Calculated properties

With r²SCAN, we obtain for a triclinic rubidium niobate(001) slab (a half-occupied layer of Rb termination above Rb and O, from the bulk band edges) a CBM depth below vacuum of 0.43 eV.
With HSE06, we obtain for a rhombohedral B4BiCr3O12(01-12) slab (R32) (O termination above CrBO (out of BiCrB2O2), O and O, from the bulk band edges) a CBM depth below vacuum of 2.57 eV.
With HSE06, we obtain for the (100) surface of C4H6O7Sr (P21) (ending in O over half a plane of H and H, from the bulk band edges) a CBM depth below vacuum of 1.26 eV.
With r2SCAN+rVV10, we obtain for the (110) surface plane of tetragonal MgHg3Se4 (magnesium mercury selenide) (I-42m) (MgHgSe2 termination above Hg2Se2, from the bulk band edges) a CBM depth below vacuum of 5.39 eV.
Calculations on the (10-11) surface of GaAlO3 (R32) (ending in O over Ga, O and Ga, from the bulk band edges) with HSE06 yield a CBM depth below vacuum of 3.13 eV.
With r²SCAN, we obtain for the (001) surface plane of orthorhombic SrGaH5 (strontium gallium hydride) (Pnma) (H (out of GaH3) termination above GaH2 (out of GaH3) and 2 H, from the bulk band edges) a CBM depth below vacuum of 2.44 eV.
With r²SCAN, we obtain for a rhombohedral aluminum sulfide(0001) slab (R-3c) (Al termination above 3 S, from the bulk band edges) a CBM depth below vacuum of 4.51 eV.
Calculations on an olivine-type AsLiMgO4(101) slab (a half-occupied layer of Li termination above 2 O, from the bulk band edges) with HSE06 yield a CBM depth below vacuum of 1.62 eV.
Calculations on the (0001) surface of Ba2NCl (R-3m) (ending in half a plane of Cl over Ba, from the bulk band edges) with r2SCAN+rVV10 yield a CBM depth below vacuum of 3.50 eV.
Calculations on the (11-20) surface of InAlVF6 (P312) (ending in F over F and F, from the bulk band edges) with r2SCAN+U yield a CBM depth below vacuum of 2.43 eV.
With r²SCAN, we obtain for the (111) surface of NaIO2F2 (Cmcm) (ending in half a plane of NaF2 over O, from the bulk band edges) a CBM depth below vacuum of 2.56 eV.
With HSE06, we obtain for the (210) surface plane of cubic Mg3HgTe4 (magnesium mercury telluride) (P-43m) (Hg (out of MgHg) termination above a half-occupied layer of Te, a half-occupied layer of Mg and 2 Te, from the bulk band edges) a CBM depth below vacuum of 3.89 eV.